DFT results

| Formula | Symmetry | System | Theory | Quadrupolar coupling constant χ of oxygen-17 [MHz] | Voronoi spin population of the atom [electrons] |
|---|---|---|---|---|---|
| m-hafnium dioxide | - | complex of a Ta atom occupying a Hf lattice site and an Y atom occupying a Hf lattice site, charge +1, spin 1/2, about C1 symmetry, nucleus: O with 3 Hf at 2.03 to 2.15 Å, 2.76 Å from the atom with the most spin | r²SCAN on HSE06 geometries | -1.37 | 0.076 |
| rock salt magnesia | - | Nb atom occupying a Mg lattice site, charge +2, spin 1/2, about D4h symmetry, nucleus: O with 1 Nb at 2.09 Å and 5 Mg at 2.15 to 2.17 Å, 2.09 Å from the atom with the most spin, mean of 4 alike | r²SCAN on HSE06 geometries | 1.28 | 0.059 |
| beta-Ga2O3 | C2/m | Fe on Ga's site next to Mg on Ga's site, charge -1, spin 5/2, on the Ga site with 6 O at a mean 2.00 Å and the Ga site with 6 O at a mean 2.00 Å, about C1 symmetry, nucleus: O with 2 Ga at 1.83 to 1.93 Å and 1 Fe at 1.99 Å, 1.99 Å from the atom with the most spin | r²SCAN on HSE06 geometries | 4.15 | 0.133 |
| monoclinic zirconium oxide | #14 | Tc atom occupying a Zr lattice site, charge 0, spin 3/2, about C1 symmetry, nucleus: O with 1 Tc at 2.12 Å and 3 Zr at 2.16 to 2.29 Å, 2.12 Å from the atom with the most spin | r²SCAN on HSE06 geometries | -1.93 | 0.064 |